Computed values

| crystal | symmetry | case | method | elastic modulus E in the small-strain limit [GPa] |
|---|---|---|---|---|
| InAs | F-43m | in tension along [221], other stresses relaxed | r2SCAN | 86 |
| CuZn | Pm-3m, cubic | under [111] uniaxial tensile stress | r2SCAN | 263 |